First-principles data

r2SCAN+rVV10 predicts that ZnGa2Te4 (100)/monoclinic Ga2O3 (100) has a work per unit area to separate the interface into two free surfaces of 0.196 J/m², a shortest interfacial contact distance of 3.12 Å and an interface dipole potential step ΔV of -0.324 eV.